compound, symmetry, method, result
ScAlN2, P4/nmm, DFT (PBEsol), elastic constant C33 433.8 GPa; elastic constant C44 200.2 GPa; Poisson's ratio (Hill average) 0.192; longitudinal speed of sound in a polycrystal 10.40 km/s; transverse speed of sound in a polycrystal 6.421 km/s; elastic Debye temperature 982.9 K
Ta2VMoC2, "P3m1, No. 156", DFT (PBEsol), "elastic constant C33 479.8 GPa; elastic constant C44 106.7 GPa; Drude plasma energy (mean over directions) 4.075 eV; Drude plasma energy (in the basal plane) 3.967 eV; Drude plasma energy (along c) 4.285 eV; resistivity times mean free path, ρλ (mean over directions) 13.55 10⁻¹⁶ Ω m²"